Simulation summary

Si(100)-(2×1), with one Cl on each dimer atom, etch step (*Si)2(*SiCl)SiCl + Br2(g) → (*Si)2SiBrCl + *SiBrCl (Br2 breaking the Si-Si dimer bond), 1.18 nm² cell by transition-state theory on RPBE//r²SCAN+rVV10 (remark: r2SCAN+rVV10 missed its lab check on barriers; a lower path may exist) → log10 of the reaction rate per free site in s⁻¹ from the gas phase at 1 Torr and 25 °C -21.6, log10 of the reaction rate per free site in s⁻¹ from the gas phase at 1 Torr and 250 °C -11.4, log10 of the reaction rate per free site in s⁻¹ from the gas phase at 1 Torr and 600 °C -5.9
clean AlN(000-1)-(2×2) surface with Al adatoms, reaction H2(g) → H* + H* (dissociative adsorption; H goes to the Al adatom and H to the N rest atom) at an adatom and the nearest rest atom (bare Al and bare N), surface supercell of 1.00 nm² by transition-state theory on RPBE//r²SCAN+rVV10 (remark: r2SCAN+rVV10 missed its lab check on barriers) → log10 of the reaction rate per free site in s⁻¹ from the gas at 1 Torr and 1100 °C 2.3, log10 of the reaction rate per free site in s⁻¹ from the gas at 1 Torr and 1350 °C 2.6, log10 of the reaction rate per free site in s⁻¹ from the gas at 1 Torr and 1600 °C 2.8
(101)-oriented α-cristobalite SiO₂ with 4.9 single surface silanol groups per square nanometer, etch step (*O)3SiF + HCOOH(g) → (*O)2SiF(OCHO) + *OH (HCOOH breaking the Si-O back bond), in-plane cell area of 1.63 nm² by transition-state theory on HSE06-D3(BJ)//r²SCAN+rVV10 with a CCSD(T) cluster correction (remark: r2SCAN+rVV10 missed its lab check on barriers) → log10 of the reaction rate per free site in s⁻¹ from the gas phase at 1 Torr and 25 °C -12.9, log10 of the reaction rate per free site in s⁻¹ from the gas phase at 1 Torr and 250 °C -6.8, log10 of the reaction rate per free site in s⁻¹ from the gas phase at 1 Torr and 600 °C -3.4, log10 of the elementary-step rate constant in s⁻¹ from the adsorbed state at T = 25 °C -12.0, log10 of the elementary-step rate constant in s⁻¹ from the adsorbed state at T = 250 °C -1.5, log10 of the elementary-step rate constant in s⁻¹ from the adsorbed state at T = 600 °C 4.1
Cl-covered Si₀.₅Ge₀.₅(100) surface (2×1, 1 Cl on each dimer atom), etch step (*Ge)(*Si)GeCl2 + Cl2(g) → (*Si)GeCl3 + *GeCl (Cl2 breaking the Ge-Ge back bond; once the site has reacted with 1 Cl2), at the Ge that starts bonded to Cl at 2.18, Cl at 2.27, Si at 2.44 and Ge at 2.52 Å, whose 2.52 Å bond breaks, 1.22 nm² cell by transition-state theory on HSE06-D3(BJ)//r²SCAN+rVV10 with a ωB97M-V cluster correction (remark: r2SCAN+rVV10 missed its lab check on barriers; a lower path may exist; includes the strain of a crowded layer; one random arrangement of the alloy) → log10 of the reaction rate per free site in s⁻¹ from the gas phase at 1 Torr and 25 °C -10.6, log10 of the reaction rate per free site in s⁻¹ from the gas phase at 1 Torr and 250 °C -4.9, log10 of the reaction rate per free site in s⁻¹ from the gas phase at 1 Torr and 600 °C -1.8, log10 of the elementary-step rate constant in s⁻¹ from the adsorbed state at T = 25 °C -2.2
4H-SiC (000-1) surface with the remaining sites H-covered, reaction CH3Cl(g) → CH3* + Cl* (dissociative adsorption) at two neighbouring top atoms (bare C and bare C), surface supercell of 0.98 nm² by transition-state theory on RPBE//r²SCAN+rVV10 (remark: r2SCAN+rVV10 missed its lab check on barriers; a higher saddle may lie on the way; a spin crossing wasn't calculated) → log10 of the reaction rate per free site in s⁻¹ from the gas at 1 Torr and 1100 °C -1.6, log10 of the reaction rate per free site in s⁻¹ from the gas at 1 Torr and 1350 °C -0.8, log10 of the reaction rate per free site in s⁻¹ from the gas at 1 Torr and 1600 °C -0.1
fluorinated monoclinic ZrO2(-111), with 18.0 F per nm², ligand transfer F* + Hhfac → hfac* + HF, which hands hfac to a top Zr atom (originally bonded to 5 F and 3 O), 1.33 nm² cell by transition-state theory on RPBE//r²SCAN+rVV10 (remark: r2SCAN+rVV10 missed its lab check on barriers; a lower path may exist; the starting site has a lower form; the surface is metastable, as it has a lower form) → log10 of the reaction rate per free site (s⁻¹) from the gas at 1 Torr and 150 °C -26.4, log10 of the reaction rate per free site (s⁻¹) from the gas at 1 Torr and 250 °C -21.5, log10 of the reaction rate per free site (s⁻¹) from the gas at 1 Torr and 350 °C -18.0
H-passivated Ge(110), reaction SiH4(g) + H* → SiH3* + H2(g) (exchange with a surface group; the molecule's Si atom gives one of its own H atoms to the leaving group, and takes the surface's) at a surface Ge atom, surface supercell of 1.36 nm² by transition-state theory on ωB97M-V//r²SCAN+rVV10 (remark: not checked against measurements; a lower path may exist) → log10 of the reaction rate per free site in s⁻¹ from the gas at 1 Torr and 300 °C -14.7, log10 of the reaction rate per free site in s⁻¹ from the gas at 1 Torr and 400 °C -11.6, log10 of the reaction rate per free site in s⁻¹ from the gas at 1 Torr and 500 °C -9.3
clean Si(001)-2×1, with one Sb atom just under the site, reaction SiH3CH3(g) → SiH2CH3* + H* (dissociative adsorption) at the two atoms of one dimer (bare Si and bare Si), 2.36 nm² cell by transition-state theory on r²SCAN+rVV10 (remark: this method missed its lab check on barriers) → log10 of the reaction rate per free site in s⁻¹ from the gas at 1 Torr and 400 °C 3.1, log10 of the reaction rate per free site in s⁻¹ from the gas at 1 Torr and 600 °C 2.8, log10 of the reaction rate per free site in s⁻¹ from the gas at 1 Torr and 800 °C 2.7, log10 of the reaction rate per free site in s⁻¹ from the gas at 1 Torr and 1000 °C 2.6, log10 k_ads→TS (k in s⁻¹) at 400 °C 9.8, log10 k_ads→TS (k in s⁻¹) at 600 °C 10.3
β-Si₃N₄(0001) terminated with 6.0 NH₂/nm² and 6.0 NH/nm², etch step (*N)2(*NH)Si(NH2) + H2O(g) → (*N)(*NH)Si(NH2)(OH) + *NH (H2O breaking the Si-N back bond (to *N)), cell area 1.50 nm² by transition-state theory on ωB97M-V//r²SCAN+rVV10 (remark: r2SCAN+rVV10 missed its lab check on barriers; the saddle may be that of another motion) → log10 of the reaction rate per free site (s⁻¹) from the gas at 1 Torr and 25 °C -32.5, log10 of the reaction rate per free site (s⁻¹) from the gas at 1 Torr and 250 °C -18.1, log10 of the reaction rate per free site (s⁻¹) from the gas at 1 Torr and 600 °C -10.3, log10 k_ads→TS (s⁻¹) at 25 °C, adsorbed state as reactant -28.5, log10 k_ads→TS (s⁻¹) at 250 °C, adsorbed state as reactant -11.5, log10 k_ads→TS (s⁻¹) at 600 °C, adsorbed state as reactant -2.4
clean RuAl(110) slab, etch step HF(g) → F (on 1 Al) + H (on 1 Al and 2 Ru) (HF breaking its H-F bond), cell area 1.00 nm² by transition-state theory on r²SCAN+rVV10 (remark: not checked against measurements; r2SCAN+rVV10's magnetism here may be an artefact) → log10 of the reaction rate per free site (s⁻¹) from the gas at 1 Torr and 250 °C 4.9, log10 of the reaction rate per free site (s⁻¹) from the gas at 1 Torr and 600 °C 4.4, log10 k_ads→TS (s⁻¹) at 25 °C, adsorbed state as reactant 9.7, log10 k_ads→TS (s⁻¹) at 250 °C, adsorbed state as reactant 10.7, log10 k_ads→TS (s⁻¹) at 600 °C, adsorbed state as reactant 11.3
aminated m-HfO₂(001) (3.8 bridging NH₂/nm², 3.8 bridging OH/nm²), etch step *Hf + *OH + HBr(g) → *Hf-Br + H2O(g) (HBr turning OH into H2O), cell area 1.06 nm² by transition-state theory on HSE06-D3(BJ)//r²SCAN+rVV10 (remark: not checked against measurements; a lower path may exist; the products lie above the transition state; the surface is metastable, as it has a lower form) → log10 of the reaction rate per free site (s⁻¹) from the gas at 1 Torr and 600 °C 4.1, log10 k_ads→TS (s⁻¹) at 25 °C, adsorbed state as reactant 11.3, log10 k_ads→TS (s⁻¹) at 250 °C, adsorbed state as reactant 11.7, log10 k_ads→TS (s⁻¹) at 600 °C, adsorbed state as reactant 12.0
(100) facet of LiF, ligand transfer F* + HCl → Cl* + HF, which hands Cl to a top Li atom (originally bonded to 5 F), cell area 1.18 nm² by transition-state theory on r²SCAN+rVV10 (remark: this method missed its lab check on barriers; a lower path may exist) → log10 of the reaction rate per free site (s⁻¹) from the gas at 1 Torr and 150 °C -4.0, log10 of the reaction rate per free site (s⁻¹) from the gas at 1 Torr and 250 °C -2.6, log10 of the reaction rate per free site (s⁻¹) from the gas at 1 Torr and 350 °C -1.7, log10 k_ads→TS (s⁻¹) at 150 °C, adsorbed state as reactant 2.0, log10 k_ads→TS (s⁻¹) at 250 °C, adsorbed state as reactant 4.0, log10 k_ads→TS (s⁻¹) at 350 °C, adsorbed state as reactant 5.3